Al at the symmetric Σ9 (114)[1-10] tilt GB in W (bcc), solute coverage 1.17 atoms/nm²
functional: r2SCAN
remark: this method missed its lab check
segregation energy from its most stable site in bulk W (negative if bound) (most stable site): -0.74 eV